DFT results

DFT-LDA run on MnReIr10 (C2/m) (remark: doubtful: it includes the strain energy of another functional's geometry) finished: mixing energy relative to MnIr5 and ReIr5 in the Cmmm structure = -4.175 meV per atom